perovskite SrTiO3:Ba (3 Ba_Sr per 4 f.u.) (lowest arrangement found, (001) film clamped to the lattice of SrMoO3, space group Pm, pseudocubic axes a ≤ b) was studied in PBEsol on r2SCAN+rVV10 geometries (remark: not checked against measurements; for one orientation of the dopants), where its mean Born effective charge of Ti along a equals 6.62 e, its mean Born effective charge of Ti along b equals 6.62 e, its mean Born effective charge of Ti along c equals 6.15 e, its mean Born effective charge of O along a equals -3.12 e, its mean Born effective charge of O along b equals -3.12 e and its mean Born effective charge of O along c equals -2.97 e.
A Ga atom (neighbours O at 1.82, 1.84, 1.88 and 1.89 Å; nearest metal In at 2.79 Å; 4.7 Å from the defect) at an O vacancy (charge +1; the missing O was bonded to 3 In and 1 Ga; nearest metals In at 2.0 Å, In at 2.3 Å, In at 2.5 Å, Ga at 2.7 Å and Zn at 3.5 Å) in low-density amorphous InGaZnO4 (4.75 g/cm³) was studied in DFT-r2SCAN (remark: a learned potential made the glass; this form is never the stable one in HSE06), where its net s spin on the atom (in its PAW sphere) equals 0.004 electrons, its net p spin on the atom (in its PAW sphere) equals 0.003 electrons and its net d spin on the atom (in its PAW sphere) equals 0.001 electrons.
Tetrakis(dimethylamido)hafnium adsorbed on a full inhibitor layer of CF3COOH (bound by CF3COOH → C2O2F3* + ½ H2; 6.3 per nm²) on bare Ru(0001) (1.57 nm² cell) was studied in optB88-vdW//r2SCAN+rVV10 (remark: not checked against measurements; the adsorbed precursor is ionized, so this holds only at about one per cell), where its molecular adsorption energy (negative if bound) equals -1.18 eV.
Within optB88-vdW//rev-vdW-DF2, the reaction cyclo[CH(CH2CH3)CH2CH2CH2CH2]* → cyclo[C(CH2CH3)CH2CH2CH2CH2]* + H* on Si-terminated CoSi2(111) (remark: not checked against measurements) is found to have a reaction energy (each species adsorbed separately) of 0.14 eV.